With harmonic transition-state theory on RPBE//rev-vdW-DF2, we obtain for CCHCHCCHCC(a) → CHCCHCC(a) + CHC(a) on the molybdenum (110) surface a log10 of the forward rate constant in s⁻¹ at 200 °C of 2.5, a log10 of the forward rate constant in s⁻¹ at 300 °C of 4.3, a log10 of the forward rate constant in s⁻¹ at 400 °C of 5.6 and a log10 of the reverse reaction rate per site in s⁻¹ at unit coverages and 300 °C of -2.3.

With B2GP-PLYP-D3(BJ)//ωB97X-D3(BJ), we obtain for the reaction RhCl(CO)<sub>2</sub>(g) + e⁻ → Rh(CO)<sub>2</sub>⁻(g) + Cl(g) (remark: not checked against measurements) a reaction threshold energy from thermochemistry at 0 K of 1.12 eV.